formula	space group	method	lattice parameter along the a axis [Å]	theoretical density [g/cc]	⟨d_NN⟩ [Å]	average bond length from Hf to its 12 closest atoms [Å]
Ga2HfZn	P4/mmm, tetragonal	DFT (PBEsol)	4.030	9.912	2.823	2.832